Calculated properties

Q: What does GGA-PBEsol give for titanium vanadium arsenide (TiVAs2) (No. 11)?
A: The ρ is 6.51 g/cm^3, the energy above the lowest-energy combination of other phases is 56 meV per atom and the Fermi-level density of states is 1.04 per eV per atom.